DFT results

crystal	symmetry	case	functional	remark	result
*CH3OH → *CH2OH + *H on PF3*-precovered Mo(110), 3.6 PF3* nm⁻²	-	cell cross-section 1.12 nm^2	RPBE//rev-vdW-DF2	-	activation energy from the adsorbed reactant 0.87 eV; ETS − E(separately adsorbed products) 1.16 eV; change in transition-state energy from the clean surface, with both energies relative to the gas -0.20 eV
TiSi2	Cmcm, #63	C49-type, axis setting a < c < b	r2SCAN meta-GGA	-	Bader atomic charge on Ti, site with 10 Si neighbours 1.21 e; QB of Si (4 Si + 4 Ti neighbours) -0.46 e; QB of Si (2 Si + 6 Ti neighbours) -0.75 e
hydroxylated wurtzite ZnO(0001) (5.6 bridging OH/nm²)	-	C atom (in C6H18N3Zr; bonded to 3 H and N; one of 6 alike) of the adsorbed product of the step O-H* + Zr(NMe2)4 → O-Zr(NMe2)3* + HNMe2, areal coverage of 0.92 per square nanometer	HSE06 ΔSCF on r2SCAN+rVV10 geometries	not checked against measurements; the slab has an unscreened polarization field; the product may have lower forms	C 1s chemical shift relative to C bonded to 3 H and N in gaseous tetrakis(dimethylamido)zirconium, averaged over 8 such atoms -2.25 eV
zinc-blende GaAs	F-43m	Ti on Ga's site, charge 0, spin 1/2, about D2d symmetry, nucleus: As with 3 Ga at 2.45 to 2.46 Å and 1 Ti at 2.51 Å, 2.51 Å from the atom with the most spin, mean of 4 alike	HSE06 hybrid DFT	the isotropic part lacks core polarization; in a test radical the isotropic part was over 25% off the all-electron value	isotropic part of the ⁷⁵As hyperfine interaction -47.5 MHz; ⁷⁵As anisotropic hyperfine constant b (A∥ = a + 2b) -5.14 MHz